Simulation summary

* Cl-doped wurtzite CdSe (P6₃mc) with Cl on 2.78% of the Se sites (4.9×10²⁰ cm⁻³), neutral dopants in a periodic supercell, lattice constants fixed at the undoped r2SCAN+rVV10 values, without SOC: TASK on r²SCAN geometries (remark: the same calculation in HSE06 missed its lab check) εF − εv 2.970 eV, increase in the optical absorption threshold energy 1.033 eV, electron optical effective mass 0.346 m₀, intraband plasma frequency 1.40 eV
* W_Sn-doped Zn₂SnO₄ (P₄₁₂₂) at 25% site fraction, 3.1×10²¹ W/cm³, periodic charge-neutral doping, pristine r2SCAN lattice constants, SOC not included: r2SCAN (remark: the same calculation in HSE06 missed its lab check; dopant states pin the Fermi level, so the carrier count is an estimate) εF − εv 2.703 eV, increase in the optical absorption threshold energy 0.686 eV
* c-SrTiO₃:La (Pm-3m) with La_Sr on 12.5% of Sr sites, 2.1×10²¹ cm⁻³, periodic charge-neutral doping, pristine r2SCAN lattice constants, SOC not included: r2SCAN (remark: the same calculation in HSE06 missed its lab check; forms that distort the whole host were lower) εF − εv 2.727 eV, electron optical effective mass 0.812 m₀, intraband plasma frequency 1.89 eV
* MgZnO₂ (space group 26, Pmc2₁) with an Ga concentration of 6.6×10²⁰ cm⁻³ on Mg sites (3.12% of them), ordered alloy, periodic dopants in charge state q = 0, undoped lattice parameters from r2SCAN, w/o SOC: LAK on r²SCAN geometries (remark: the same calculation in HSE06 missed its lab check) εF − εv 3.506 eV, increase in the optical absorption threshold energy 0.657 eV, electron optical effective mass 0.443 m₀, intraband plasma frequency 1.44 eV
* Zn2SnO4 (P4122) with Ta on 12.5% of the Sn sites (1.5×10²¹ cm⁻³), periodic array of neutral dopants, at the undoped r2SCAN lattice, no spin-orbit coupling: TASK on r²SCAN geometries (remark: the same calculation in HSE06 missed its lab check) εF − εv 4.196 eV, increase in the optical absorption threshold energy 1.302 eV, electron optical effective mass 0.597 m₀, intraband plasma frequency 1.89 eV
* α-Ga₂O₃ (R-3c) doped with Sn on 3.12% of the Ga sites (1.3×10²¹ cm⁻³), periodic charge-neutral doping, pristine r2SCAN lattice constants, SOC not included: LAK on r²SCAN geometries (remark: the same calculation in HSE06 missed its lab check) εF − εv 5.005 eV, electron optical effective mass 0.444 m₀, intraband plasma frequency 2.01 eV
* c-BN:Ge (F-43m) with Ge_B on 3.12% of B sites, 2.7×10²¹ cm⁻³, periodic charge-neutral doping, pristine r2SCAN lattice constants, SOC not included: r2SCAN (remark: the same calculation in HSE06 missed its lab check) εF − εv 5.569 eV, electron optical effective mass 0.449 m₀, intraband plasma frequency 2.86 eV
* MgZnO₂ (space group 26, Pmc2₁) with an Hf concentration of 6.6×10²⁰ cm⁻³ on Mg sites (3.12% of them), ordered alloy, periodic dopants in charge state q = 0, undoped lattice parameters from r2SCAN, w/o SOC: r2SCAN (remark: the same calculation in HSE06 missed its lab check; the Fermi level is uncertain) εF − εv 3.674 eV, increase in the optical absorption threshold energy 1.028 eV
* c-SrTiO₃:W (Pm-3m) with W_Ti on 6.25% of Ti sites, 1.0×10²¹ cm⁻³, periodic charge-neutral doping, pristine r2SCAN lattice constants, SOC not included: r2SCAN (remark: the same calculation in HSE06 missed its lab check) εF − εv 2.620 eV, electron optical effective mass 0.767 m₀, intraband plasma frequency 1.94 eV
* W_Zn-doped Zn₂SnO₄ (P₄₁₂₂) at 6.25% site fraction, 1.5×10²¹ W/cm³, periodically repeated neutral dopants, site with 6 O neighbors and point symmetry 2, r2SCAN lattice constants of the pristine host, no SOC: r2SCAN (remark: the same calculation in HSE06 missed its lab check) εF − εv 3.426 eV, increase in the optical absorption threshold energy 1.404 eV, electron optical effective mass 0.492 m₀, intraband plasma frequency 2.08 eV
* Zn2SnO4 (P4122) with Si on 6.25% of the Zn sites (1.5×10²¹ cm⁻³), periodic array of neutral dopants, site beside 4 O, at the undoped r2SCAN lattice, site symmetry 2, no spin-orbit coupling: LAK on r²SCAN geometries (remark: the same calculation in HSE06 missed its lab check; another form is close in energy, and other methods may prefer it) εF − εv 3.997 eV, increase in the optical absorption threshold energy 1.734 eV, electron optical effective mass 0.600 m₀, intraband plasma frequency 2.66 eV
* BAs:Sn (F-43m, [Sn] = 2.3×10²¹ cm⁻³, 6.25% of the B sublattice), periodic charge-neutral doping, pristine r2SCAN lattice constants, SOC not included: LAK on r²SCAN geometries (remark: the same calculation in HSE06 missed its lab check; the Fermi level is uncertain) εF − εv 1.892 eV
* AlP:Se (F-43m, [Se] = 1.5×10²¹ cm⁻³, 6.25% of the P sublattice), periodic charge-neutral doping, pristine r2SCAN lattice constants, SOC not included: LAK on r²SCAN geometries (remark: the same calculation in HSE06 missed its lab check) εF − εv 2.895 eV, electron optical effective mass 0.472 m₀, intraband plasma frequency 2.11 eV
* Ce-doped In₂O₃ (Ia-3, 6.25% of In sites substituted, 1.9×10²¹ cm⁻³), periodically repeated neutral dopants, site with 6 O neighbors and point symmetry 2, r2SCAN lattice constants of the pristine host, no SOC: r2SCAN (remark: the same calculation in HSE06 missed its lab check; another form is close in energy, and other methods may prefer it; the band is ill-defined, so it's taken as rigid; dopant states pin the Fermi level, so the carrier count is an estimate) εF − εv 2.943 eV, increase in the optical absorption threshold energy 1.306 eV
* F-doped anatase TiO₂ (I41/amd) with 1.56% of the O sites substituted (9.1×10²⁰ cm⁻³), periodic charge-neutral doping, pristine r2SCAN lattice constants, SOC not included: TASK on r²SCAN geometries (remark: the same calculation in HSE06 missed its lab check) εF − εv 3.376 eV, electron optical effective mass 0.933 m₀, intraband plasma frequency 1.16 eV
* wurtzite CdS (P63mc) with In on 6.25% of the Cd sites (1.2×10²¹ cm⁻³), periodic array of neutral dopants, at the undoped r2SCAN+rVV10 lattice, no spin-orbit coupling: HSE06 on r²SCAN geometries (remark: this method missed its lab check; the Fermi level is uncertain) εF − εv 3.228 eV, increase in the optical absorption threshold energy 1.155 eV
* α-Ga2O3 (R-3c) with F on 1.04% of the O sites (6.5×10²⁰ cm⁻³), periodic array of neutral dopants, at the undoped r2SCAN lattice, no spin-orbit coupling: TASK on r²SCAN geometries (remark: the same calculation in HSE06 missed its lab check) εF − εv 5.351 eV, electron optical effective mass 0.387 m₀, intraband plasma frequency 1.52 eV
* α-Ga₂O₃ (R-3c) doped with Cl on 2.08% of the O sites (1.3×10²¹ cm⁻³), periodic charge-neutral doping, pristine r2SCAN lattice constants, SOC not included: LAK on r²SCAN geometries (remark: the same calculation in HSE06 missed its lab check) εF − εv 5.121 eV, electron optical effective mass 0.441 m₀, intraband plasma frequency 2.01 eV
* In2O3 (Ia-3) with P on 3.12% of the In sites (9.5×10²⁰ cm⁻³), periodic array of neutral dopants, site beside 6 O, at the undoped r2SCAN lattice, site symmetry 2, no spin-orbit coupling: HSE06 on r²SCAN geometries (remark: this method missed its lab check) εF − εv 4.076 eV, increase in the optical absorption threshold energy 1.516 eV, electron optical effective mass 0.434 m₀, intraband plasma frequency 2.46 eV